First-principles data

According to HISS, the (11-20) surface of MnPbTeO6 [P312] (5.1 Å film) (remark: not the ground state) has a magnetization M of 0.3 μB per atom.

According to HISS, the (100) face of CaRhSi [P4/nmm] (thickness t = 8.2 Å) (remark: doubtful) has a vacuum work function of 3.5 eV.

According to r2SCAN meta-GGA, a neutral Ga-on-Al antisite (site 2 of 2) in Ir5GaAl4 [P4/mmm] (40-atom cell, from the pure elements) has a ΔE_f of 1.3 eV.

At the r2SCAN-L level, InAl4GaSe5S [Cm] (remark: doubtful: it includes the strain energy of another functional's geometry) shows a mixing energy relative to InGa5Se5S and InAl5Se5S in the Cm structure of -10.78 meV per atom.

At the BLYP level, an Au_Mg center in geikielite (MgTiO3) [R-3] (substitution level 1/8) shows a total magnetization of the cell of 1 μB and a max. atomic spin moment m_s of 0.449 μB.

At the HSE06 hybrid DFT level, an As_S center (6-fold site) in AgBi2S3F [P21/m] (substitution level 1/12) shows a theoretical largest spacing between adjacent energy levels near the Fermi level of 0.882 eV and a theoretical occupied-unoccupied gap of 0.000 eV.

At the DFT-LDA level, SrMgPd [Pnma] (remark: doubtful: it includes the strain energy of another functional's geometry) shows a formation energy per atom of -0.5 eV atom⁻¹.

According to SevenNet-l3i5 (machine-learned potential), the (010) face of LaZnAl [Pnma] (thickness t = 9.3 Å) has a surface energy of 0.8 J/m2.

According to HSE06 hybrid DFT, the (100) face of Pb3Sn2SeTe4 [I4/mmm] (thickness t = 4.5 Å) (remark: doubtful: it includes the strain energy of another functional's geometry) has a surface energy of 0.2 J/m2.

At the HSE06 hybrid DFT level, the (100) face of Mn2ZrGe2 [I4/mmm] (thickness t = 5.6 Å) (remark: doubtful) shows an average DOS within approximately ±0.2 eV of the Fermi level of 0.423 states/eV per atom.

According to r2SCAN+rVV10, a Bi_Co center in D019 WCo3 [P63/mmc] (substitution level 1/18) has an average DOS within approximately ±0.4 eV of the Fermi level of 0.672 states/eV per atom, a DOS spin polarization near E_F of 9.02 %, a total magnetization of the cell of 10.02 μB and a max. atomic spin moment m_s of 1.091 μB.

At the BEEF-vdW level, a Nb_Ti center (3-fold site) in WTiC2 [P31m] (substitution level 1/9) (remark: doubtful: it includes the strain energy of another functional's geometry) shows a ΔE_sub of -0.1 eV.